Simulation summary

Task: estimate the r2SCAN result for interstitial H at the full screw dislocation core in Ge in Fd-3m, No. 227 (Burgers vector 1/2⟨110⟩, line along ⟨110⟩, core structure: glide set, reconstructed with a double period, one defect per 16.1 Å of line).
Answer: distance from H to its nearest atom (at the core, charge 0) 1.77 Å, Löwdin charge of H (at the core, charge 0) -0.04 e, Hirshfeld moment of H (at the core, charge 0) 0.02 μB, distance of its best site from the core's centre (charge 0) 0.7 Å and excess Voronoi volume of its best site in the clean core (charge 0) 3.5 %

Q: What does r2SCAN give for interstitial H at the full screw dislocation core in Si in Fd-3m, No. 227 (Burgers vector 1/2⟨110⟩, line along ⟨110⟩, core structure: glide set, reconstructed with a double period, one defect per 15.4 Å of line)?
A: The distance from H to its nearest atom (in the bulk, charge +1) is 1.59 Å and the Löwdin charge of H (in the bulk, charge +1) is -0.11 e.

Q: What does RPBE give for H_i at the pure screw dislocation, b = (1/2)⟨111⟩, in Fe in Im-3m, No. 229 (b = 1/2⟨111⟩, ξ ∥ ⟨111⟩, defect repeated periodically every 7.4 Å along the line)?
A: The distance from H to its nearest atom (at the core) is 1.75 Å, the Löwdin charge of H (at the core) is -0.27 e, the distance of its best site from the core's centre is 1.6 Å and the excess Voronoi volume of its best site in the clean core is 3.4 %.

Task: estimate the r2SCAN result for interstitial hydrogen at an a-type threading edge dislocation (TED) in GaN in P6_3mc, No. 186 (Burgers vector 1/3⟨11-20⟩, line along [0001], glide plane (1-100), core structure: 5/7 ring, one defect per 10.4 Å of line).
Answer: distance from H to its nearest atom (in the bulk, charge +1) 1.01 Å and Löwdin charge of H (in the bulk, charge +1) 0.24 e